Compound, System, Method, Remark, Result
CH₂CCH/CoSi₂(111) (Si-terminated), -, r2SCAN+rVV10//rev-vdW-DF2, the same calculation in rev-vdW-DF2 missed its lab check, formation energy (against CH4(g) and H2(g)) 3.70 eV
hcp Ru (10-11)[1-210] symmetric tilt grain boundary containing Mn, areal solute density 1/0.66 nm⁻², r2SCAN, this method missed its lab check, segregation energy from a substitutional site in bulk Ru (negative if bound) (most stable site) -0.24 eV
isolated neutral Mn–Te atom pair, "lowest state identified, spin-unrestricted SCF", scalar-relativistic r2SCAN, -, expectation value of S² (0.3 Å apart) 0.75; expectation value of S² (0.35 Å apart) 1.76; expectation value of S² (0.4 Å apart) 3.76; expectation value of S² (0.45 Å apart) 3.77; expectation value of S² (0.5 Å apart) 3.76; expectation value of S² (0.6 Å apart) 3.76
alpha-quartz silica, "Cᵢ center, charge +1, spin 1/2, about C1 symmetry, nucleus: Si with 3 O at 1.58 to 1.59 Å and 1 C at 2.00 Å, 2.64 Å from the atom with the most spin", HSE06, "a lower, rearranged state exists", net spin on the atom (in its Voronoi cell) 0.096 electrons; net s spin on the atom (in its PAW sphere) 0.018 electrons; net p spin on the atom (in its PAW sphere) 0.039 electrons; net d spin on the atom (in its PAW sphere) 0.020 electrons
an isolated pair of neutral Ne and Sr atoms, "lowest electronic state found, relative to the separate atoms", scalar-relativistic ωB97M-V, not checked against measurements, interaction energy (1.1 Å apart) 47.17 eV; interaction energy (1.2 Å apart) 32.66 eV; interaction energy (1.3 Å apart) 22.59 eV; interaction energy (1.4 Å apart) 15.49 eV; interaction energy (1.5 Å apart) 10.53 eV; interaction energy (1.6 Å apart) 7.117 eV
amorphous InGaZnO4, "O atom (bonded to 3 Ga; 3.63 Å from the defect) at an O vacancy (charge 0; the missing O was bonded to 1 In and 2 Ga; nearest metals Ga at 1.6 Å, Ga at 1.8 Å, In at 2.3 Å, Zn at 2.9 Å and Zn at 3.0 Å)", r2SCAN, such values missed their lab check; a learned potential made the glass, quadrupole coupling C_Q of ¹⁷O 5.09 MHz; field-gradient asymmetry η 0.36
isolated neutral Sn–Cs atom pair, putative electronic ground state, scalar-relativistic r2SCAN, -, energy of the next electron configuration found above the lowest (0.35 Å apart) 0.21 eV; energy of the next electron configuration found above the lowest (0.4 Å apart) 0.18 eV; energy of the next electron configuration found above the lowest (0.6 Å apart) 0.43 eV; energy of the next electron configuration found above the lowest (0.7 Å apart) 0.12 eV; energy of the next electron configuration found above the lowest (0.8 Å apart) 0.06 eV; energy of the next electron configuration found above the lowest (0.9 Å apart) 0.38 eV
pristine NiSi(010) in the Pnma setting with b as the smallest lattice parameter, "I atom (bonded to Si of the surface) of intact adsorbed SiH2I2, adsorbed at an areal density of 0.89/nm²", RPBE ΔSCF on r2SCAN+rVV10 geometries, "its lab check passed, but had no case like this; the thin slab distorts; the surface is metastable, as it has a lower form; partly dissociated, with a bond stretched by over 18%; at best metastable, as a reacted form is lower", "core-level I 3d5/2 binding energy (from the Fermi level, calibrated to one measured line) 619.68 eV"
gaseous AsI3⁻, "doublet, anion of: arsenic triiodide", ωB97X-D3(BJ), -, zero-point energy 0.042 eV
hydroxylated (-111) face of monoclinic-phase HfO₂ with singly coordinated OH at 2.3 nm⁻² and bridging OH at 2.3 nm⁻², "band of the torsion of OH bonded to Hf (mixed with the bend of OH bonded to Hf; the higher in wavenumber of 2 such; one mode per cell) at the reacting site after the step O-H* + HfI4 → O-HfI3* + HI, cell area 1.3 nm²", rev-vdW-DF2, not checked against measurements; the product may have lower forms, "infrared intensity (per cell, field normal to the surface) 22 km/mol"
AlCl₂I on Al-terminated θ-CuAl₂(001), -, detailed balance with unit sticking on RPBE//rev-vdW-DF2, the same calculation in rev-vdW-DF2 missed its lab check on binding energies, log10 of the desorption rate constant in s⁻¹ (200 °C) 4.6; log10 of the desorption rate constant in s⁻¹ (300 °C) 6.7; log10 of the desorption rate constant in s⁻¹ (400 °C) 8.1
Al vacancy on Al-terminated D513 Ni2Al3(10-10), "ideal bulk truncation, energetically most favorable termination", r2SCAN, not checked against measurements, Vineyard attempt frequency (along [010]) 38 THz; magnitude of the saddle's imaginary frequency (along [010]) 1.6 THz